Simulation summary

ordered Sn$_{0.25}$Ge$_{0.375}$Si$_{0.375}$ in P3m1, In$_\text{Ge}$ defect (site 3 of 3), on 1 of 12 sublattice sites by r²SCANh (remark: doubtful: the moment doesn't fit the electron count, so bands are partly filled on this k-mesh) → calculated gap between the highest occupied and lowest unoccupied levels 0.000 eV, total magnetic moment per cell 0.538 μB, maximum site-projected spin moment 0.082 μB
MoSeTe in P6$_3$mc, sheet, 4-layer-thick film by DFT-LDA (remark: doubtful) → ionisation energy 5.5 eV
wurtzite gallium nitride in P6$_3$mc, (10-10) surface plane, film thickness 8.3 Å by SevenNet-l3i5 (machine-learned potential) → surface energy σ 1.5 J/m²
tungsten disilicide, (110) film, t ≈ 11 Å, outermost W atoms replaced with Nb by GGA-PBEsol → work function Φ 3.8 eV
ordered Hf$_{0.5}$Zr$_{0.5}$N in P-3m1 by SevenNet-0 (machine-learned potential) → formation energy per atom -1.8 eV/atom
PtSeTe in P3m1 by GGA-PBEsol → unit-cell parameter a 3.915 angstrom, unit-cell parameter c 4.934 angstrom
Li$_2$Pt in P6/mmm, (11-20) surface plane, film thickness 8.3 Å by GGA-PBE → N(E) within ~0.2 eV of E$_F$ 0.257 states/eV per atom
Hf2ZrSnO8 in Pm by LAK (remark: doubtful: it includes the strain energy of another functional's geometry) → formation energy referenced to the P21/m phases of HfZrO$_4$ and HfSnO$_4$ 7.451 meV per atom